hybrid DFT (HSE06) predicts that an O-vacancy defect near the Hf0.5Zr0.5O2(100) (orthorhombic)/SiO2 (amorphous) interface (d = 1.8 Å from interface 1 into the orthorhombic Hf0.5Zr0.5O2 layer, nearest neighbours 2 Hf, 1 Zr) (remark: one site in one model; this method missed its lab check) has a trap level Et(0/-2) referenced to EV of orthorhombic Hf0.5Zr0.5O2 of 5.14 eV, a transition level below conduction band of orthorhombic Hf0.5Zr0.5O2 (0/-2) of 0.42 eV, an ε(0/-2) − E_VBM, a-SiO2 of 5.73 eV and a (0/-2) charge transition level below the CBM of amorphous SiO2 of 1.74 eV.